First-principles data

formula & case & functional & remark & activation barrier relative to the adsorbed reactant [eV] & saddle-point energy with respect to the gaseous reactant [eV] \\
\hline
reaction Co(tmeda)Cl2* → CoCl2* + tmeda* on Co/Si-terminated CoSi(100) precovered with 10.2 H per nm² & 1.56 nm² cell, tmeda: tetramethylethylenediamine & r2SCAN+rVV10//rev-vdW-DF2 & the same calculation in rev-vdW-DF2 missed its lab check on clean surfaces' barriers; the barrier may be too high, as the path starts above the reactants' lowest state; the energy of spin polarization is rev-vdW-DF2's; only an estimate, as no saddle converged; the slab's lower magnetic state isn't used & 1.10 & 0.29 \\